Simulation summary

| Formula | Space group | System | Functional | Result |
|---|---|---|---|---|
| Sr2NiTaO6 | I4/m | Na substituting for Sr, 1 in 8 | DFT-r2SCAN | density of states within about 0.4 eV of the Fermi level 0.139 states/eV per atom; spin polarisation near the Fermi level 97.05 %; net spin moment of the cell 3 μB; largest spin moment on one atom 0.824 μB |
| Ag6GeSO8 | I4_1/amd | - | N12 | reflectance at 589 nm 19.69 %; refractive index at 589 nm 2.517; extinction coefficient at 589 nm 0.409; refractive index at 193 nm 1.865; extinction coefficient at 193 nm 0.699 |
| L12 AuCu3 | Pm-3m | Mn substituting for Au, 1 in 8 | DFT (LDA) | density of states within about 0.4 eV of the Fermi level 0.332 states/eV per atom; spin polarisation near the Fermi level -14.24 %; net spin moment of the cell 3.448 μB; largest spin moment on one atom 3.374 μB |
| Ti2Nb3N5 | C2/m | (001) surface, slab thickness = 4.8 Å | r²SCAN+D3(BJ)-ATM | surface energy 2.39 J/m² |